We ran DFT-r2SCAN on orthorhombic CaMo2B6 (Immm, No. 71) and found that its volume-normalised absorption cross-section of a small spherical particle in water over 400–700 nm is 18 μm²/μm³ and its volume-normalised absorption cross-section of a small spherical particle in water over 700–1350 nm is 7.3 μm²/μm³.
When orthorhombic Y3IrPt2In2Sn (Amm2, No. 38) is calculated with DFT-r2SCAN, the volume-normalised absorption cross-section of a small spherical particle in water over 400–700 nm is 13 μm²/μm³ and the volume-normalised absorption cross-section of a small spherical particle in water over 700–1350 nm is 8.1 μm²/μm³.